{"compound": "Sb impurity in Cu at 355 °C", "method": "DFT-PBEsol", "solute-vacancy binding energy [eV]": 0.471, "exchange barrier [eV]": 0.455}
{"compound": "IrGaSn", "space_group": "F-43m, No. 216", "method": "DFT-PBEsol", "formation energy [eV per atom]": -0.3}
{"compound": "BiCdO2Br(015) surface", "space_group": "Amm2, No. 38", "system": "against: water", "method": "r2SCAN+rVV10", "ionisation energy by the slab's functional [eV]": 5.81, "electron affinity by the slab's functional [eV]": 3.66}
{"compound": "YNb6Sn6", "space_group": "P6/mmm, No. 191", "method": "DFT-r2SCAN", "density [g/cm³]": 8.11, "energy above competing phases [meV/atom]": -21, "cohesive energy [eV/atom]": 5.15, "states at Fermi level [per eV per atom]": 0.17}
{"compound": "BaCe2Rh6", "space_group": "P-3m1, No. 164", "method": "DFT-PBE", "volume [Å³ per atom]": 19}
{"compound": "La3CuHfS7", "space_group": "P63", "method": "DFT-r2SCAN", "remark": "the magnetic order is undecided", "magnetic moment [μB per atom]": 0.0}
{"compound": "NV defect (q = −1) in 3C-SiC with one Sn atom in a back position and strain components of −2%, +2% and 0%", "method": "PBE spin-spin tensor", "zero-field splitting D [MHz]": 1529, "rhombic splitting E [MHz]": 136}
{"compound": "AcAlGe(110) surface", "space_group": "I41md, No. 109", "method": "DFT-r2SCAN", "surface energy [J/m²]": 0.9}
{"compound": "ScRhV2O8", "space_group": "C2/m, No. 12", "system": "substitutional nitrogen on the oxygen site (N_O)", "method": "DFT-r2SCAN", "room-temperature width of the acceptor's emission band [eV]": 0.50, "defect's Huang-Rhys factor": 4.6}
{"compound": "Ce2In", "space_group": "P63/mmc", "method": "r2SCAN+rVV10", "density [g/cm³]": 7.44, "cohesive energy [eV/atom]": 4.15}
{"compound": "Ba2ThC6", "space_group": "Cmmm", "method": "r2SCAN+rVV10", "formation energy [eV per atom]": -0.2}
{"compound": "VCoNi2(112) surface", "space_group": "I4/mmm, No. 139", "method": "learned potential, on a structure that it relaxed and DFT didn't", "adsorption energy of H by a learned potential, which relaxed the structure [eV]": -0.70, "adsorption energy of N by a learned potential, which relaxed the structure [eV]": -0.63, "adsorption energy of H less that of N by a learned potential, which relaxed the structure [eV]": -0.06}
{"compound": "Na2SnS3", "space_group": "C2/m, No. 12", "method": "the study of doping limits (r2SCAN, against HSE06's band edges)", "p-type doping limit above the valence-band top [eV]": 0.77, "n-type doping limit below the conduction-band bottom [eV]": -0.11}
{"compound": "BaLa2Cu2O6", "space_group": "I4/mmm, No. 139", "method": "DFT-r2SCAN", "magnetic moment [μB per atom]": 0.0}
{"compound": "MoNi6Si", "space_group": "Cmmm, No. 65", "method": "DFT-r2SCAN", "volume [Å³ per atom]": 11}
{"compound": "Ti5Nb5Ge6", "space_group": "P-6, No. 174", "method": "DFT-PBEsol", "formation energy [eV per atom]": -0.6}
{"compound": "gallium oxide hydroxide", "space_group": "R3m, No. 160", "method": "DFT-HSE06", "calculated band gap [eV]": 5.6, "experiment": "GaO(OH) (α, Pnma): optical gap 5.27 eV (direct allowed transition, sol-gel dip-coated film on quartz, UV-VIS absorption)"}
{"compound": "Si defect model 844100 (added atoms: 2 Cu, 1 Si)", "method": "Our DFT code (PBEsol)", "energy from the start [eV]": 1.26}
{"compound": "GaAs, doped with 10^20.6 cm⁻³ Zn, grown at 700 °C with anion share 0.38 and 10^−1 bar of hydrogen, annealed at 400 °C", "method": "VASP (PBEsol)", "log10 of the holes per cm³": 20.60}
{"compound": "Cs3As2I9", "space_group": "P-3m1, No. 164", "method": "r2SCAN+rVV10", "magnetic moment [μB per atom]": 0.0}
{"compound": "LiZn2GaO4", "space_group": "I-4", "method": "G₀W₀@r2SCAN", "calculated band gap by G0W0 [eV]": 4.24}
{"compound": "La2Ni2Zn", "space_group": "Immm, No. 71", "method": "DFT-r2SCAN", "volume [Å³ per atom]": 20}
{"compound": "Sr3AsN(110) surface", "space_group": "Pm-3m, No. 221", "system": "differently terminated", "method": "r2SCAN+rVV10", "remark": "may be polar", "surface energy [J/m²]": 1.4}
{"compound": "LiMgI3", "space_group": "P-31m", "method": "DFT-HSE06", "calculated least direct gap [eV]": 4.26}
{"compound": "MgCdSe2 on In4PAs3 at +1% strain, cation first", "method": "Our DFT code (PBE)", "remark": "positive if it keeps its carrier in the second material", "valence band offset [eV]": 1.28}
{"compound": "RhIr2Te4Se2", "space_group": "C2/m", "system": "(201) surface", "method": "PET-MAD, on a structure that it relaxed and DFT didn't", "adsorption energy of O by a learned potential, which relaxed the structure [eV]": 1.65, "adsorption energy of OH by a learned potential, which relaxed the structure [eV]": 0.07, "adsorption energy of O less that of OH by a learned potential, which relaxed the structure [eV]": 1.57}
{"compound": "Sr in a 5 nm thick Ga20In16N36 layer", "method": "VASP (HSE06 on PBE+U geometries)", "level above the valence edge [eV]": 0.7863, "barrier to electron capture [eV]": 0.156, "log10 of the SRH lifetime [s]": -7.98, "internal quantum efficiency at 1000 A/cm² [%]": 35.4}
{"compound": "SrAl2GeO6", "space_group": "P-1, No. 2", "method": "DFT-r2SCAN", "calculated band gap [eV]": 4.6}
{"compound": "niobium-doped WS2 with a dopant concentration of 10^20.27 cm⁻³, grown at 900 °C and anion share 0.4", "method": "HSE06 defect energies with mass action", "log10 of the holes per cm³": 19.54, "log10 of the solubility per cm³": 20.32, "supersaturation [eV]": -0.0786}
{"compound": "AcNiSi2", "space_group": "Cmcm", "method": "DFT-r2SCAN", "volume [Å³ per atom]": 19}
{"compound": "GaSb–GaAs mixed crystal with 20% GaAs and Zn impurities at a density of 10^19.7 cm⁻³ (growth conditions: 550 °C, anion share 0.42)", "method": "VASP (PBEsol with hybrid band edges)", "log10 of the holes per cm³": 19.70, "acceptor level [eV]": 0.0130, "supersaturation [eV]": -0.122}
{"compound": "TmAgSe2", "space_group": "P212121, No. 19", "method": "DFT-HSE06", "remark": "4f levels left out", "calculated band gap [eV]": 2.0}